Calculated properties

1. Hf2Si [I4/mcm]: PBEsol formation energy -0.80 eV per atom [measured: formation enthalpy = -188.3 kJ/mol, or -0.6505 eV/atom]